Simulation summary

crystal	case	theory	remark	most stable charge state from VBM to CBM of ML WSe2 [e]
V_N+F near the h-BN/1L-WSe2 interface	1.9 Å into the h-BN from interface 1	TASK	one site in one model; shallow levels aren't counted; includes a wider rearrangement of the stack; its depth differs with its charge	0.00